Calculated properties

anhydrite (CaSO₄) was studied in r²SCAN, where its vibrational Helmholtz free energy at 50 K equals 91 meV/atom, its vibrational Helmholtz free energy at 100 K equals 90 meV/atom, its vibrational Helmholtz free energy at 200 K equals 81 meV/atom, its vibrational Helmholtz free energy at 298 K equals 66 meV/atom, its vibrational Helmholtz free energy at 600 K equals -12 meV/atom and its vibrational Helmholtz free energy at 1000 K equals -166 meV/atom.